Within r2SCAN+rVV10, the reaction Br* + H* → HBr(g) (recombinative desorption) at an atom of a step's edge and the lower terrace's nearest (Si-Br and C-H) on 4H-SiC(000-1) with bilayer-height steps and H termination away from the reaction site (2.62 nm² surface cell) is found to have a d(Br–H) at the TS (bond formed) of 1.46 Å, a TS bond length of the C–H bond that is cleaved of 2.55 Å, a TS bond length of the Si–Br bond that is cleaved of 4.01 Å and a lower limit of the transition-state imaginary frequency of 322 cm-1.
Within r2SCAN+rVV10, the etch step HBr(g) → Br (on 2 Mo) + H (on 1 N) (HBr splitting its H-Br bond, starting over Mo and N) on bare β-Mo2N(001) (1.44 nm² cell) (remark: r2SCAN+rVV10's magnetism here may be an artefact; the surface is metastable, as it has a lower form) is found to have a Br-H separation at the saddle point (bond broken in the reaction) of 1.47 Å and a lower limit of the imaginary vibrational frequency at the transition state of 305 cm-1.